YTiSi (P4/nmm, #129)
functional: r²SCAN
ΔH_f: -0.73 eV per atom

LiAgGa2S4 (I-4, #82)
functional: PET-MAD-S 1.6 (machine-learned potential)
elastic stiffness constant C44: 29.20 GPa
ν_H: 0.326
longitudinal wave speed c_L in a polycrystal: 4.612 km/s
isotropic aggregate V_S: 2.345 km/s
Debye temperature Θ_D from the average sound velocity: 284.4 K